Calculated properties

tetragonal LaSc5Ag4 in P4/mmm, no. 123; r2SCAN meta-GGA; number of electrons in occupied 4d states per Ag atom 9.7; normalized first moment of the occupied Ag 4d projected density of states about E_F -5.35 eV
monoclinic RbMn5Se8 in C2/m, no. 12; r2SCAN meta-GGA; number of electrons in occupied 4p states per Rb atom 6.0; normalized first moment of the occupied Rb 4p projected density of states about E_F -11.50 eV; number of electrons in occupied 3d states per Mn atom 5.3; normalized first moment of the occupied Mn 3d projected density of states about E_F -3.62 eV; number of electrons in occupied 4p states per Se atom 4.8; normalized first moment of the occupied Se 4p projected density of states about E_F -3.14 eV
triclinic C5H6N2O2S in P-1, no. 2; r2SCAN+rVV10; number of electrons in occupied 2p states per C atom 2.9; DOS-weighted average of E − E_VBM over occupied C 2p states -4.43 eV; number of electrons in occupied 1s states per H atom 0.6; DOS-weighted average of E − E_VBM over occupied H 1s states -5.82 eV; number of electrons in occupied 2p states per O atom 4.8; DOS-weighted average of E − E_VBM over occupied O 2p states -2.73 eV
triclinic SrCr2(P2O7)2 in P-1, no. 2; r2SCAN+U; number of electrons in occupied 3d states per Cr atom 4.0; DOS-weighted average of E − E_VBM over occupied Cr 3d states -2.41 eV; number of electrons in occupied 3p states per P atom 1.1; DOS-weighted average of E − E_VBM over occupied P 3p states -6.27 eV; number of electrons in occupied 2p states per O atom 5.0; DOS-weighted average of E − E_VBM over occupied O 2p states -3.89 eV
orthorhombic CaZr2N3 in Immm, no. 71; r2SCAN meta-GGA; number of electrons in occupied 4d states per Zr atom 2.4; normalized first moment of the occupied Zr 4d projected density of states about E_F -4.25 eV; number of electrons in occupied 2p states per N atom 4.2; normalized first moment of the occupied N 2p projected density of states about E_F -4.24 eV
monoclinic Gd6C3Cl5 in C2/m, no. 12; r2SCAN meta-GGA; number of electrons in occupied 5d states per Gd atom 1.8; normalized first moment of the occupied Gd 5d projected density of states about E_F -3.20 eV; number of electrons in occupied 4f states per Gd atom 7.1; normalized first moment of the occupied Gd 4f projected density of states about E_F -5.09 eV; number of electrons in occupied 2p states per C atom 3.3; normalized first moment of the occupied C 2p projected density of states about E_F -1.77 eV
orthorhombic ZrAu3 in Pmmn, no. 59; r2SCAN meta-GGA; number of electrons in occupied 4d states per Zr atom 3.1; normalized first moment of the occupied Zr 4d projected density of states about E_F -3.00 eV; number of electrons in occupied 5d states per Au atom 9.6; normalized first moment of the occupied Au 5d projected density of states about E_F -5.01 eV
NaMgSbSe3 in P21/m; r2SCAN+rVV10; number of electrons in occupied 5s states per Sb atom 1.9; DOS-weighted average of E − E_VBM over occupied Sb 5s states -8.22 eV; number of electrons in occupied 5p states per Sb atom 2.4; number of electrons in occupied 4p states per Se atom 5.0; DOS-weighted average of E − E_VBM over occupied Se 4p states -2.50 eV
rhombohedral AcCu2Al in R-3m, no. 166; r2SCAN meta-GGA; number of electrons in occupied 3p states per Al atom 2.6; normalized first moment of the occupied Al 3p projected density of states about E_F -2.68 eV
K2Au(IO3)5 in Cmc21; r2SCAN meta-GGA; number of electrons in occupied 2p states per O atom 4.9; DOS-weighted average of E − E_VBM over occupied O 2p states -2.27 eV
Ba2AgZn3Sb4 in P-4m2; r2SCAN+rVV10; number of electrons in occupied 5p states per Ba atom 6.0; normalized first moment of the occupied Ba 5p projected density of states about E_F -14.32 eV; number of electrons in occupied 4d states per Ag atom 9.9; normalized first moment of the occupied Ag 4d projected density of states about E_F -5.14 eV; number of electrons in occupied 3d states per Zn atom 10; normalized first moment of the occupied Zn 3d projected density of states about E_F -7.91 eV
AgNbSe2 in P63/mmc; r2SCAN meta-GGA; number of electrons in occupied 4d states per Ag atom 9.8; normalized first moment of the occupied Ag 4d projected density of states about E_F -4.80 eV; number of electrons in occupied 4d states per Nb atom 4.3; normalized first moment of the occupied Nb 4d projected density of states about E_F -2.82 eV; number of electrons in occupied 4p states per Se atom 4.4; normalized first moment of the occupied Se 4p projected density of states about E_F -3.95 eV
trigonal PdIrF6 in P-31c, no. 163; r2SCAN meta-GGA; number of electrons in occupied 4d states per Pd atom 8.3; DOS-weighted average of E − E_VBM over occupied Pd 4d states -2.16 eV; number of electrons in occupied 5d states per Ir atom 6.4; DOS-weighted average of E − E_VBM over occupied Ir 5d states -3.36 eV; number of electrons in occupied 2p states per F atom 5.5; DOS-weighted average of E − E_VBM over occupied F 2p states -4.87 eV
ScIrGa in Pnma; r2SCAN meta-GGA; number of electrons in occupied 4p states per Ga atom 2.3; normalized first moment of the occupied Ga 4p projected density of states about E_F -3.40 eV
monoclinic La8CuGa2 in C2/m, no. 12; r2SCAN meta-GGA; number of electrons in occupied 5d states per La atom 2.3; normalized first moment of the occupied La 5d projected density of states about E_F -1.25 eV; number of electrons in occupied 4f states per La atom 0.1; normalized first moment of the occupied La 4f projected density of states about E_F -0.87 eV; number of electrons in occupied 3d states per Cu atom 9.6; normalized first moment of the occupied Cu 3d projected density of states about E_F -3.27 eV
half-Heusler HfPtGe in F-43m; r2SCAN meta-GGA; number of electrons in occupied 5d states per Hf atom 2.9; DOS-weighted average of E − E_VBM over occupied Hf 5d states -2.74 eV; number of electrons in occupied 5d states per Pt atom 8.8; DOS-weighted average of E − E_VBM over occupied Pt 5d states -4.27 eV; number of electrons in occupied 4s states per Ge atom 1.4; DOS-weighted average of E − E_VBM over occupied Ge 4s states -8.84 eV